Calculated properties

* LaNd3Ag4Cl16 (space group P-4): r2SCAN+rVV10 (on a learned potential's structures, which DFT didn't relax again where its forces were small, with any size correction from that potential's own relaxations) migration barrier for Cl by vacancies along the easiest path 0.31 eV